DFT results

Tl3NdSe3 [P21/m]; r2SCAN+rVV10; D_calc: 7.14 g/cm³; E_hull (compound itself excluded from the hull): 12 meV/atom
BaCe2O4 [Cmcm]; DFT (r2SCAN); atomic volume: 18 A^3/atom